DFT results

Formula  Symmetry  Case  measured  Method  Remark  Result
CdMnSeTe  P3m1  -  -  DFT-PBE  -  formation energy -0.2 eV/atom
SnZrSe4  -  free-standing 2D crystal, isotropic in-plane strain of -0.8%  -  DFT-PBEsol  -  calculated band gap 0.0 eV
hexagonal Y2O3  P-3m1  -  Y2O3 (cubic, Ia-3): band gap 5.6 eV  DFT (LDA)  -  calculated band gap 4.1 eV
SrAg4AsSb  R3m  -0.8% uniaxial strain along [0001]  -  DFT-PBEsol  -  density of states within about 0.2 eV of the Fermi level 0.149 states/eV per atom; energy relative to the unstrained cell 0.326 meV/atom; uniaxial stress, positive in tension -0.598 GPa
TaOS  Cmmm  -  -  DFT-PBE  -  density of states within about 0.2 eV of the Fermi level 0.508 states/eV per atom
Ga2InLuO6  P-3m1  -  -  DFT-PBE  -  mean electron effective mass 0.27 m_e
HfSi2N3  I4/mmm  -  -  MACE-MPA-0 (machine-learned potential)  without LO-TO splitting  highest zone-center phonon frequency 638 cm-1
LaScAl2O6  P21/c  -  -  SevenNet-0+D3(BJ) (machine-learned potential)  -  formation energy -3.2 eV/atom
β-H2CdO2  -  -  -  HSE06@PBE  -  calculated smallest direct gap 3.641 eV
AlB2P2Sb  P3m1  10 GPa  -  DFT-PBEsol  doubtful: the gap is so narrow that the bands may be crossed or inverted  calculated band gap 0.0 eV
Sc3YSb4  R-3m  -  -  PET-OMAD-S (machine-learned potential)  -  volume 25 Å³/atom
ordered Ta0.5Nb0.5C  P4/mmm  -  -  WC  -  density of states within about 0.2 eV of the Fermi level 0.338 states/eV per atom; mean Fermi velocity 8.612 10⁵ m/s
zinc-blende SiGe  F-43m  -0.5% biaxial strain in the (001) plane  -  PBE0  -  calculated smallest direct gap 3.475 eV
MoWS2Se2  P-6m2  (0001) plane strained biaxially by -1.2%  -  GFN1-xTB (tight binding)  doubtful: it relaxed to a cell whose proportions differ from the given one's by over 8%  lowest optical phonon at the zone centre (negative if imaginary) 21.73 cm⁻¹
TiTaC2  Pmmn  +3% shear strain between [001] and [100]  -  WC  -  density of states within about 0.2 eV of the Fermi level 0.307 states/eV per atom
ordered In0.5Ga0.5S  P-3m1  -  -  PBE+D3(BJ)  -  elastic constant C13 11.16 GPa; elastic constant C33 38.27 GPa; elastic constant C44 9.79 GPa; Poisson's ratio (Hill average) 0.255
Zn3O4  Fd-3m  on the lattice of Ni3O4  -  DFT-PBEsol  -  mean distance to the nearest neighbour 1.868 Å; mean distance from the Zn site to its first shell of neighbours 1.919 Å
TaNbV2O10  Amm2  +1% biaxial strain in the (001) plane  -  DFT-PBE  -  longest distance from O to its first shell of neighbours 1.968 Å; strain normal to the (001) plane -0.537 %
AlInO3  Cc  -  -  PBE+D3  -  mean electron effective mass 0.38 m_e
Sn3C5  P-43m  -  -  PET-OMAD-S (machine-learned potential)  -  formation energy 1.1 eV/atom
ZnSnN2  R-3m  -  -  DFT-PBEsol  doubtful  mean electron effective mass 0.31 m_e
TlInN2  Cm  -  -  PET-OMAD-S (machine-learned potential)  -  lowest optical phonon at the zone centre (negative if imaginary) 51.37 cm⁻¹
NbTaWC3  P3m1  -  -  DFT-PBE  doubtful: it includes the strain energy of another functional's geometry  formation energy -0.4 eV/atom
hexagonal CsMgCl3  P63/mmc  +1% biaxial strain in the (0001) plane  -  PET-MAD-S 1.6+D3(BJ) (machine-learned potential)  -  energy relative to the unstrained cell 0.748 meV/atom; mean in-plane stress, positive in tension 0.417 GPa
NiCoFe2  P4mm  +4.5% axial strain along [110] at fixed cross-section  -  DFT-PBEsol  -  mean distance to the nearest neighbour 2.423 Å; shortest distance from Fe to its first shell of neighbours 2.410 Å; longest distance from Fe to its first shell of neighbours 2.949 Å
Pd2MnBa  P4/mmm  -  -  DFT (LDA)  -  net magnetic moment 1.1 μB/atom
In2NiO4  Fd-3m  -  -  DFT (r2SCAN)  -  density 6.622 g/cm³; mean distance to the nearest neighbour 2.055 Å; lattice constant a 8.908 Å; mean distance from the Ni site to its 4 nearest neighbours 2.003 Å
HfBaO2S  P4/mmm  -  -  PW91  -  mean electron effective mass 0.40 m_e
Mg2ZnO3  P-3m1  -  -  revPBE+U+D4  without LO-TO splitting  highest zone-center phonon frequency 593 cm-1
AlInMgO4  R3m  1.5 GPa  -  DFT-PBEsol  -  volume 11 Å³/atom
Ni2FeMn  Pmmm  -1.2% uniaxial deformation along [001]  -  DFT-PBE  -  density of states within about 0.2 eV of the Fermi level 0.888 states/eV per atom; spin polarisation near the Fermi level -43.99 %; largest spin moment on one atom 3.305 μB; energy relative to the unstrained cell 0.808 meV/atom; uniaxial stress, positive in tension -1.326 GPa
SnGe  Pmma  -0.8% uniaxial strain along [100]  -  GFN1-xTB (tight binding)  -  energy relative to the unstrained cell 0.100 meV/atom; uniaxial stress, positive in tension -0.377 GPa